| Formula | Space group | System | Method | Result |
|---|---|---|---|---|
| (010)-oriented Cd4 Hg1 S3 Se2 surface | #160 | 6.3 Å thick | DFT (PBEsol) | calculated energy gap 1.43 eV |
| Au4 In1 Pd1 | - | (100) surface slab, ≈9-Å-thick layer with the outermost Au substituted by Ni, indices in the ordered crystal's lattice basis | DFT (PBEsol) | mean nearest-neighbor separation 2.511 Å; distance between the outermost atomic planes 6.229 Å; distance from a substituted site to the nearest host atom in the film 2.460 Å |
| Au1 Rh3 Y2 | #166 | neutral Y vacancy defect, cell size N_atoms = 24 | v2-sregTM | average DOS within approximately ±0.4 eV of the Fermi level 0.784 states/eV per atom |
| Ag2 Ba1 Ge1 Se1 Te3 | #1 | Br substituting for Te (site 3 of 3), 1 of 12 replaced | hybrid DFT (HSE06) | calculated HOMO-LUMO gap 0.000 eV |